formula	symmetry	case	theory	remark	result
Co2Ga2Ge	P-3m1	(10-10) surface, 10.2 Å film	MACE-MPA-0 (machine-learned potential)	-	specific surface energy 1.67 J/m²
Zr3Sn	-	(001) film, about 10 Å thick	LDA (VWN)	-	DOS near E$_{F}$ (about ±0.2 eV) 1.268 states/eV per atom
Sc4Ni2GaGe4	C2/m	(110) surface, 11.4 Å film	HSE06	doubtful: it includes the strain energy of another functional's geometry	specific surface energy 1.79 J/m²
NbZr$_{4}$HfN$_{6}$	P3m1	-	optB86b-vdW	-	DOS near E$_{F}$ (about ±0.4 eV) 0.347 states/eV per atom
CaLaAsSe	R3m	-	PBEsol	-	ΔE$_{f}$ -1.73 eV per atom
Cu5Si2S7	P1	Cd substituting for Cu (site 3 of 3), 1 in 10	vdW-DF2	doubtful: it includes the strain energy of another functional's geometry	substitutional energy -0.64 eV
W$_{5}$Ta$_{6}$Ti	Immm	(001) facet, 20.5 Å thick film	HSE06	-	calculated VBM–CBM gap 0.00 eV
Ga5Al3As8	R3m	Pb substituting for Al (site 2 of 3), 1 in 9	PBEsol+D3	doubtful: it includes the strain energy of another functional's geometry	substitutional energy 1.93 eV
ZrHfAs$_{2}$S$_{2}$	C2	neutral Hf vacancy ($\mathrm{V_{Hf}}$), 30-site supercell, all Δμ = 0 relative to the elemental phases	PET-OMAD-S (machine-learned potential)	-	formation energy 5.50 eV
Bi$_{4}$Ca$_{10}$O$_{3}$	I4/mmm	N substituting for O ($\mathrm{N_{O}}$) (6-fold site), 1/6 substitution	HSE06	doubtful	substitutional energy 2.22 eV
AlMnScS$_{4}$	Imma	neutral antisite Sc on the Mn sublattice ($\mathrm{Sc_{Mn}}$), 28-site supercell	r2SCAN	-	mean radial shift ⟨Δr⟩ of the defect's first neighbours (negative if inward) 0.006 Å; greatest distance moved by any host atom 0.050 Å
NbFrF$_{6}$	R-3	(11-20) facet, 4.1 Å thick film	PBEsol	-	calculated VBM–CBM gap 5.73 eV